First-principles data

* Ti3ZrSi4 in Pm, No. 6, neutral Si-site vacancy (V_Si) (site 2 of 4), supercell size: 32 atoms: DFT (PBE) mean outward shift of the defect site's first shell of neighbours -0.020 Å, largest shift of a host atom 0.143 Å
* SiGe2N4 in P21/m, No. 11, neutral Si on the Ge site (Si_Ge) (site 2 of 2), supercell size: 28 atoms: DFT (PBEsol) mean outward shift of the defect site's first shell of neighbours -0.083 Å, largest shift of a host atom 0.090 Å
* CdMg5O6 in C2/m, No. 12, neutral O-site vacancy (V_O) (next to 6 Mg), supercell size: 36 atoms: DFT (PBE) mean outward shift of the defect site's first shell of neighbours 0.034 Å, largest shift of a host atom 0.053 Å
* AgCrTe2 in R3m, neutral Te vacancy (4-fold site), 28-atom cell: DFT (PBE) mean outward shift of the defect site's first shell of neighbours 0.113 Å, largest shift of a host atom 0.202 Å
* Cu2AgPd in P4/mmm, No. 123, neutral Cu on the Ag site (Cu_Ag), supercell size: 32 atoms: DFT (PBEsol) mean outward shift of the defect site's first shell of neighbours -0.053 Å, largest shift of a host atom 0.063 Å
* Al2PSb in P-4m2, neutral Al vacancy, 32-atom cell: DFT (PBEsol) mean outward shift of the defect site's first shell of neighbours -0.265 Å, largest shift of a host atom 0.530 Å
* AuLiS in Fddd, No. 70, neutral S-site vacancy (V_S), supercell size: 24 atoms: DFT (PBE) mean outward shift of the defect site's first shell of neighbours -0.053 Å, largest shift of a host atom 0.501 Å
* 2H-tungsten(IV) selenide, neutral W-site vacancy (V_W), supercell size: 24 atoms: rev-vdW-DF2 mean outward shift of the defect site's first shell of neighbours -0.028 Å, largest shift of a host atom 0.057 Å
* Ga3InSe3S in P3m1, No. 156, neutral Se-site vacancy (V_Se) (site 3 of 3), supercell size: 32 atoms: PBE+D3(BJ) mean outward shift of the defect site's first shell of neighbours -0.195 Å, largest shift of a host atom 0.198 Å
* ZrHf2CN2 in P-3m1, No. 164, neutral Zr-site vacancy (V_Zr), supercell size: 24 atoms: r2SCAN meta-GGA mean outward shift of the defect site's first shell of neighbours 0.097 Å, largest shift of a host atom 0.098 Å
* Hf3Ge2 in P4/mbm, neutral Hf vacancy (6-fold site), 30-atom cell: DFT (PBE) mean outward shift of the defect site's first shell of neighbours -0.073 Å, largest shift of a host atom 0.157 Å
* Hf3Sr2BaO9 in P4/mmm, No. 123, neutral Sr-site vacancy (V_Sr), supercell size: 30 atoms: DFT (PBEsol) mean outward shift of the defect site's first shell of neighbours 0.094 Å, largest shift of a host atom 0.173 Å